Computed values

With transition-state theory on rev-vdW-DF2//r2SCAN+rVV10, we obtain for the reaction Si2H6(g) → Si2H5* + H* (dissociative adsorption; Si2H5 goes to the Ge atom and H to the Si atom) at the two atoms of one dimer (bare Si and bare Ge) on clean Si(001)-2x1 (in-plane supercell area 2.36 nm²) (remark: r2SCAN+rVV10 missed its lab check on barriers) a log10(k/s⁻¹) from the adsorbed state at 800 °C of 9.8 and a log10(k/s⁻¹) from the adsorbed state at 1000 °C of 10.1.
With transition-state theory on rev-vdW-DF2//r2SCAN+rVV10, we obtain for the reaction H* + H* → H2(g) (recombinative desorption) at the two atoms of one dimer (Si-H and Si-H) on otherwise clean Si(001)-2×1, strained by +1.5% in its plane (2.44 nm² cell) (remark: r2SCAN+rVV10 missed its lab check on barriers) a log10 of the rate constant in s⁻¹ at 400 °C of -3.3, a log10 of the rate constant in s⁻¹ at 600 °C of 0.5, a log10 of the rate constant in s⁻¹ at 800 °C of 3.0 and a log10 of the rate constant in s⁻¹ at 1000 °C of 4.7.
With transition-state theory on rev-vdW-DF2//r2SCAN+rVV10, we obtain for the etch step (*O)SiF3 + HF(g) + HF(g) → *OH + HF(g) + SiF4(g) (HF breaking the last Si-O back bond, with a second HF as the proton's relay; once the site has reacted with 1 HF) on amorphous SiO<sub>2</sub> with a surface F coverage of 4.1 nm⁻² (Si site with initial Si-F bond lengths of 1.56, 1.57 and 1.57 Å and Si-O of 1.61 Å, cleavage of the 1.61 Å bond, 1.45 nm² surface cell) (remark: r2SCAN+rVV10 missed its lab check on barriers; one patch of a glass that a learned potential made; one site of one small amorphous model; the surface is metastable, as it has a lower form) a log10(k/s⁻¹) for barrier crossing from the adsorbed state at 25 °C of 1.8, a log10(k/s⁻¹) for barrier crossing from the adsorbed state at 250 °C of 5.7 and a log10(k/s⁻¹) for barrier crossing from the adsorbed state at 600 °C of 7.7.
With transition-state theory on HSE06-D3(BJ)//r2SCAN+rVV10, we obtain for the ligand transfer F* + Sn(acac)2 → acac* + SnF(acac), which hands acac to a top Si atom (originally bonded to 3 N and 1 F) on β-Si<sub>3</sub>N<sub>4</sub>(0001) with F and NH coverages of 6.0 and 6.0 nm⁻², respectively (1.50 nm² slab cell) (remark: r2SCAN+rVV10 missed its lab check on barriers; a lower path may exist) a log10(k/s⁻¹) from the adsorbed state at 150 °C of -11.9, a log10(k/s⁻¹) from the adsorbed state at 250 °C of -7.1 and a log10(k/s⁻¹) from the adsorbed state at 350 °C of -3.9.
With transition-state theory on HSE06-D3(BJ)//r2SCAN+rVV10, we obtain for the ligand transfer O* + NbF5 → O-NbF4* + F*, which hands F to a top Zn atom (originally bonded to 3 O) on bare wurtzite ZnO(10-10) (1.34 nm² cell) (remark: not checked against measurements; a higher saddle may lie on the way) a log10(k/s⁻¹) from the adsorbed state at 150 °C of 6.7, a log10(k/s⁻¹) from the adsorbed state at 250 °C of 7.9 and a log10(k/s⁻¹) from the adsorbed state at 350 °C of 8.8.
With transition-state theory on HSE06-D3(BJ)//r2SCAN+rVV10, we obtain for the reaction SiH2Cl* → SiH* + HCl(g) (elimination from an adsorbed fragment; the group's Cl leaves with one of its own H atoms) at the two atoms of one dimer (Ge-SiH2Cl and Ge-H) on otherwise H-covered Ge(001) with a (2×1) reconstruction (in-plane supercell area 2.56 nm²) (remark: not checked against measurements) a log10 of the rate coefficient in s⁻¹ for crossing the barrier from the path's starting point at 300 °C of -11.4, a log10 of the rate coefficient in s⁻¹ for crossing the barrier from the path's starting point at 400 °C of -7.7 and a log10 of the rate coefficient in s⁻¹ for crossing the barrier from the path's starting point at 500 °C of -4.9.
With transition-state theory on HSE06-D3(BJ)//r2SCAN+rVV10, we obtain for the reaction Br* + H* → HBr(g) (recombinative desorption) at two bonded surface atoms (Ge-Br and Sn-H) on Ge(110) with H termination away from the reaction site (in-plane supercell area 1.36 nm²) (remark: r2SCAN+rVV10 missed its lab check on barriers; the products lie above the transition state) a log10 of the rate constant in s⁻¹ at 300 °C of -2.1, a log10 of the rate constant in s⁻¹ at 400 °C of 0.2 and a log10 of the rate constant in s⁻¹ at 500 °C of 1.8.
Calculations on the reaction Ga(C2H5)3(g) → Ga(C2H5)2* + C2H5* (dissociative adsorption; Ga(C2H5)2 goes to the P atom and C2H5 to the In atom) at two top atoms that surface each other across a trough (bare In and bare P) on clean (110)-oriented InP surface (in-plane supercell area 1.47 nm²) with transition-state theory on ωB97M-V//r2SCAN+rVV10 (remark: r2SCAN+rVV10 missed its lab check on barriers) yield a log10(k/s⁻¹) from the adsorbed state at 400 °C of 11.4, a log10(k/s⁻¹) from the adsorbed state at 550 °C of 11.7 and a log10(k/s⁻¹) from the adsorbed state at 700 °C of 11.9.